Calculated properties

DFT (r2SCAN) run on Cu (Fm-3m), Ti_Cu–S_Cu defect pair, 3.35 Å pair in a 108-site cell, parent sites 3.57 Å apart, 4 host atoms common to both first shells (remark: this method missed its lab check on indium's pairs in Cu and Ag) finished: binding energy (positive for attraction) = -0.147 eV